Within r2SCAN+D4, trigonal Br1 Cd2 Cl4 Li1 (space group P3m1, No. 156) is found to have a mean atomic volume of 24.8 A^3/atom.
Within r2SCAN+rVV10, K2AgAsBr6 (space group Fm-3m) is found to have a mh* along the heaviest direction of 0.34 m_e, a splitting between the top two valence bands at the VBM of 0.93 eV, a minimum energy separation to the next conduction band for states near the CBM of 2.40 eV, a minimum splitting between the top two valence bands near the VBM of 0.83 eV, a m*_max (electrons and holes, all directions) of 0.34 m_e and a heavier of the conduction- and valence-band DOS masses of 0.92 m_e.
Within r2SCAN, tetragonal Al1 O4 V1 (space group P4₂/mmc, No. 131) is found to have a computed electronic band gap of 2.39 eV.
Within the Wannier-Mott model (on r2SCAN's masses and permittivity), tetragonal In1 Na1 Te2 (space group I4̄2d, No. 122) is found to have an a_exc (Wannier-Mott) of 19.5 Å and an exciton binding energy Eb (Wannier–Mott model) of 0.064 eV.
Within r2SCAN, tetragonal N3 Na1 (space group I4/mcm, No. 140) is found to have a ν of the most intense IR absorption of 2149 cm-1, an integrated molar absorption coefficient of the strongest IR line of 1456 km/mol per formula unit, a total IR intensity per unit volume of 35.18 km/mol per Å³, an IR intensity ratio I_max/ΣI of 82 % and a frequency of the highest optical mode at q = 0 neglecting LO–TO splitting of 2149 cm-1.
Within vdW-DF-cx, orthorhombic I1 Sb1 (space group Pnma, No. 62) is found to have a computed lowest direct bandgap of 0.66 eV.
tetragonal Cu4 La3 O2 P4 (space group I4/mmm, No. 139) was studied in r2SCAN, where its density ρ equals 6.25 g/cm3, its ΔE vs. competing phases equals -38 meV/atom, its cohesive energy (E_coh) equals 5.15 eV/atom and its DOS at EF equals 0.27 per eV per atom.
Within r2SCAN, rhombohedral Na1 Pd1 (space group R3̄m, No. 166) is found to have a mean atomic volume of 19.8 A^3/atom.